zinc titanium nitride [No. 122], neutral F interstitial, 40-atom cell by DD-RSH-CAM -> theoretical widest gap near the Fermi level 2.314 eV, theoretical gap between filled and empty levels 0.533 eV, largest spin moment on one atom 0.452 μB
WGa3In3O12 [No. 146] by LDA -> theoretical widest gap near the Fermi level 2.148 eV, theoretical gap between filled and empty levels 2.148 eV
BiRhS [No. 198], Ni dopant on a Rh site, 12.5% Ni by HSE06 -> theoretical widest gap near the Fermi level 0.415 eV, theoretical gap between filled and empty levels 0.000 eV
Cd8SeTe7 [P3m1] by DD-PBE0 -> theoretical widest gap near the Fermi level 1.253 eV, theoretical gap between filled and empty levels 1.253 eV